{"compound": "manganese telluride", "space_group": "P6_3/mmc, #194", "system": "biaxial ε_∥ = -1%, (0001) plane", "method": "AM05", "remark": "doubtful", "N(E) within ~0.2 eV of E_F [states/eV per atom]": 0.383}
{"compound": "RuOs", "space_group": "Cmmm", "method": "WC", "N(E) within ~0.2 eV of E_F [states/eV per atom]": 1.458, "average Fermi velocity [10⁵ m/s]": 4.671, "spin polarisation near the Fermi level [%]": 11.21, "largest single-site spin moment (m_max) [Bohr magnetons]": 0.562}
{"compound": "palladium ditelluride", "space_group": "P-3m1, #164", "method": "SCAN", "N(E) within ~0.2 eV of E_F [states/eV per atom]": 0.462, "average Fermi velocity [10⁵ m/s]": 7.008}
{"compound": "Cr2N2VW", "space_group": "P4mm, #99", "system": "using the NbWCr2N2 cell parameters", "method": "PBE", "remark": "doubtful", "N(E) within ~0.2 eV of E_F [states/eV per atom]": 0.517}
{"compound": "MoPt", "space_group": "P-3m1, #164", "system": "using the MoRu cell parameters", "method": "r2SCAN", "N(E) within ~0.2 eV of E_F [states/eV per atom]": 1.032}
{"compound": "CuRuTiW", "space_group": "P4mm, #99", "method": "LDA (VWN)", "N(E) within ~0.2 eV of E_F [states/eV per atom]": 0.726, "average Fermi velocity [10⁵ m/s]": 3.227}
{"compound": "Ge2SbTe5V", "space_group": "P3m1, #156", "system": "+1.6% biaxial strain in (0001), no Poisson relaxation", "method": "revPBE", "N(E) within ~0.2 eV of E_F [states/eV per atom]": 0.439, "spin polarisation near the Fermi level [%]": 89.12, "largest single-site spin moment (m_max) [Bohr magnetons]": 2.180}
{"compound": "Co5Ru", "space_group": "P2/m, #10", "system": "+1% [010] uniaxial strain", "method": "r2SCAN", "N(E) within ~0.2 eV of E_F [states/eV per atom]": 0.733, "spin polarisation near the Fermi level [%]": -38.51, "largest single-site spin moment (m_max) [Bohr magnetons]": 1.969}
{"compound": "Ta2CuAl5", "space_group": "P4/mmm", "method": "PBE", "N(E) within ~0.2 eV of E_F [states/eV per atom]": 0.513}
{"compound": "CNbW", "space_group": "P3m1, #156", "system": "+0.5% [11-20] uniaxial strain", "method": "PBEsol", "N(E) within ~0.2 eV of E_F [states/eV per atom]": 0.356, "average Fermi velocity [10⁵ m/s]": 6.337, "strain-induced change in total energy [meV atom⁻¹]": 0.396, "uniaxial tensile stress (negative in compression) [GPa]": 2.153}
{"compound": "N3NbTiZr", "space_group": "Imm2, #44", "method": "PBEsol", "N(E) within ~0.2 eV of E_F [states/eV per atom]": 0.402}
{"compound": "AlFeO6Y2", "space_group": "Fm-3m, #225", "method": "LDA", "N(E) within ~0.2 eV of E_F [states/eV per atom]": 0.381, "spin polarisation near the Fermi level [%]": -99.95, "largest single-site spin moment (m_max) [Bohr magnetons]": 0.858}
{"compound": "CuCl2", "space_group": "Fm-3m", "method": "PBE+D3", "N(E) within ~0.2 eV of E_F [states/eV per atom]": 1.536, "average Fermi velocity [10⁵ m/s]": 1.752}
{"compound": "Ga2GeTe4", "space_group": "R-3m, #166", "system": "using the GeIn2Te4 cell parameters", "method": "LDA", "N(E) within ~0.2 eV of E_F [states/eV per atom]": 0.621}
{"compound": "Al2AsNa2Si", "space_group": "P4mm, #99", "method": "LDA", "remark": "doubtful", "N(E) within ~0.2 eV of E_F [states/eV per atom]": 0.289}
{"compound": "CGe2Si3", "space_group": "Imm2, #44", "method": "GFN1-xTB (tight binding)", "N(E) within ~0.2 eV of E_F [states/eV per atom]": 0.052}
{"compound": "L10 FeNi", "method": "PBEsol", "N(E) within ~0.2 eV of E_F [states/eV per atom]": 0.636, "average Fermi velocity [10⁵ m/s]": 4.565, "spin polarisation near the Fermi level [%]": -31.71, "isotropic shear modulus μ (Hill approximation) [GPa]": 101.3, "aggregate Young's modulus Y (VRH) [GPa]": 260.9, "elastic stiffness constant C11 [GPa]": 385.8}
{"compound": "GeSbScTe4", "space_group": "R3m, #160", "system": "biaxial ε_∥ = -1%, (0001) plane", "method": "LDA", "remark": "doubtful", "N(E) within ~0.2 eV of E_F [states/eV per atom]": 0.088}
{"compound": "PtS2Se2Ti", "space_group": "P-3m1, #164", "system": "biaxial ε_∥ = +2%, (0001) plane", "method": "GFN1-xTB (tight binding)", "remark": "doubtful: it relaxed to a cell whose proportions differ from the given one's by over 8%", "N(E) within ~0.2 eV of E_F [states/eV per atom]": 0.816, "strain-induced change in total energy [meV atom⁻¹]": 4.474, "average of the two in-plane principal stresses (tension taken as positive) [GPa]": 2.028}
{"compound": "AsNb2P3Ta2", "space_group": "Cm, #8", "system": "biaxial ε_∥ = +1.2%, (010) plane", "method": "optB88-vdW", "remark": "doubtful", "N(E) within ~0.2 eV of E_F [states/eV per atom]": 0.137}
{"compound": "rock-salt titanium carbide", "space_group": "Fm-3m, #225", "method": "PBE+SOC", "N(E) within ~0.2 eV of E_F [states/eV per atom]": 0.148}
{"compound": "MoS4Ti", "space_group": "P-6m2, #187", "system": "biaxial ε_∥ = +3%, (0001) plane", "method": "LDA", "remark": "doubtful", "N(E) within ~0.2 eV of E_F [states/eV per atom]": 0.296}
{"compound": "Cu4Nb2TaTi", "space_group": "P4mm, #99", "system": "8 GPa", "method": "vdW-DF2", "N(E) within ~0.2 eV of E_F [states/eV per atom]": 0.927}
{"compound": "Mo2PS2", "space_group": "R-3m, #166", "system": "6 GPa", "method": "PBE+D3(BJ)", "N(E) within ~0.2 eV of E_F [states/eV per atom]": 0.642}